DFT results

orthorhombic HfV$_{2}$MoN$_{2}$ (Imm2, orthorhombic); r2SCAN meta-GGA; atomic volume: 11.9 Å³/atom
CaC2-type barium dioxide; DFT (PBEsol); calculated bandgap energy: 2.01 eV